{"compound": "In3Ga2AlN6", "space_group": "Cm", "method": "GFN1-xTB (tight binding)", "Debye temperature from elastic wave velocities [K]": 348.3}
{"compound": "ordered Al0.25Ga0.75Sb0.75As0.25", "space_group": "Cm", "method": "PBEsol", "Debye temperature from elastic wave velocities [K]": 272.6}